First-principles data

| compound | system | theory | remark | equilibrium N-H bond length, charge state -1 [angstrom] | harmonic-approximation N-H stretch wavenumber ν̃ at q = -1 [cm^-1] | anharmonic N-H stretch wavenumber, charge state -1 [cm^-1] | harmonic N-D bond-stretching wavenumber, charge state q = -1 [cm^-1] | anharmonic N-D stretching frequency, charge state -1 [cm^-1] |
|---|---|---|---|---|---|---|---|---|
| Ga vacancy with added 2 H near the interface of Al2SiO5 on GaN(0001) | Al2SiO5/GaN interface 1, gallium-polar (0001) orientation of the GaN, 3.5 Å into the GaN | r²SCAN | one site in one model; this method missed its lab check | 1.026 | 3342 | 3170 | 2442 | 2350 |